- amorphous In-Zn oxide (In:Zn = 2:1), In atom (with a share of the trapped electrons; neighbours O at 2.09, 2.12 and 2.16 Å; nearest metal Zn at 3.31 Å; 3.99 Å from the defect) at interstitial H (charge -1; as a hydroxyl; nearest metals Zn at 2.1 Å, Zn at 2.4 Å, In at 2.7 Å, In at 2.8 Å and In at 2.9 Å): LAK on r2SCAN geometries (remark: such values missed their lab check, which had only other elements; a learned potential made the glass; it may ionize in a larger cell; metals trap two of the electrons, and in HSE06 such forms are almost never as stable as charge +1) quadrupole coupling C_Q of ¹¹⁵In 155 MHz, field-gradient asymmetry η 0.51